DFT results

Ti4AlN3 (P63/mmc), +1.8% shear strain between [1-100] and [11-20]; HSE06; strain energy E_s: 1.972 meV/atom; τ: 2.865 GPa
monoclinic Al2Se3S2 (Cm, #8), -2% strain applied along the [010] axis; PET-OMAD-S+D3(BJ) (machine-learned potential); strain energy E_s: 3.021 meV/atom; uniaxial tensile stress (negative in compression): -2.352 GPa